First-principles data

[r2SCAN] Ag substitution for Al at the (112)[1-10] symmetric tilt GB in CuAl2 (θ phase), Al substitutional site, 1.1 Å off the boundary plane, 1 solute/0.83 nm² (remark: not checked against measurements): segregation energy relative to a substitutional site in bulk CuAl2 (negative = favorable segregation) = -0.48 eV